Ti3Te2Se2 [C2/m] by r2SCAN -> shortest Ti–Se distance 2.58 Å, shortest Ti–Te distance 2.79 Å
Ti4Ga3 [P63/m] by r2SCAN -> shortest Ti–Ga distance 2.62 Å